Sn3NiY3 in Imm2 by r2SCAN+rVV10 -> net spin moment 0.0 Bohr magnetons per atom
Ba2CdS3 in Pnma by r2SCAN -> net spin moment 0.0 Bohr magnetons per atom
Zn3K2Se4 in Ibam by r2SCAN -> net spin moment 0.0 Bohr magnetons per atom
2Ha-TaSe2 by optB86b-vdW -> net spin moment 0.0 Bohr magnetons per atom